[r2SCAN+rVV10] Sr/1H-MoS2 free-standing monolayer with one S2 double vacancy, both S atoms of a column removed (one Sr atom), as adsorbed (remark: this method missed its lab check): distance from the sheet's mid-plane = 2.81 angstrom
[r²SCAN] monoclinic HfO2, strontium–silicon complex (SrHf–SiHf), charge -2, C1 symmetry, local vibrational mode: the highest of 3, mainly a stretch of O-Si (remark: its lab check passed, but had no case like this): harm. freq. = 986 cm⁻¹, ω_harm (defect ²⁸Si → ³⁰Si) = 981 cm⁻¹, ω_harm (¹⁶O→¹⁸O, one O at 1.62 Å from defect Si) = 945 cm⁻¹